Simulation summary

When fcc Rh Σ3(112)[11̄0] symmetrical tilt grain boundary with H solute (one solute per 0.71 nm² of boundary area) is calculated with DFT-r2SCAN (remark: this method missed its lab check), the segregation energy at the most stable site, relative to an interstitial site in bulk Rh (negative = favorable segregation) is -0.29 eV.